Simulation summary

amorphous InGaZnO4 (cooled at 3 K/ps), O vacancy holding one H (charge 0; as H on metal; the missing O was bonded to 1 In, 1 Ga and 1 Zn; nearest metals Zn at 1.7 Å, In at 2.0 Å, Ga at 2.4 Å, Ga at 3.4 Å and Ga at 3.6 Å) by r2SCAN (remark: not checked against measurements; a learned potential made the glass; this form is never the stable one in HSE06) → standard deviation of the whole ESR pattern from In, Ga and H hyperfine splittings 240.7 mT, standard deviation of the whole ESR pattern from In, Ga and H hyperfine splittings (without the nucleus that adds most) 30.3 mT, participation ratio of the spin (as a share of a cell of about 170 atoms) 0.053